Al2O3: α-Al2O3 with 1 C and 1 H added, and 1 Al and 2 O removed, in charge state +2, structure 895871 by PBEsol → energy from the start 0.03 eV
3R-CuAlO₂ by r2SCAN → net moment 0.00 μB per atom
BaNiS₂ in P4/nmm by PBE → net moment 0.00 μB per atom
L21 Rh₂MnGe(110) by PET-MAD → transition-state energy for splitting CH4 by a learned potential, which relaxed the structures 0.08 eV, adsorption energy of whole CH4 by a learned potential, which relaxed the structures -0.30 eV, energy of CH4's fragments side by side by a learned potential, which relaxed the structures -0.47 eV
Mn4Cu3As4 in P-42m by r2SCAN → computed band gap 0.00 eV
Zr₂Sn in I4/mmm by r2SCAN → net moment 0.00 μB per atom
LiSrPd₄(130) in Cmmm by LDA → work function 3.66 eV
knock-on displacement of Al in GaAs at a strain of +0.3% by PBEsol Born-Oppenheimer dynamics with relativistic knock-on kinematics → least electron energy that displaces 86.9 keV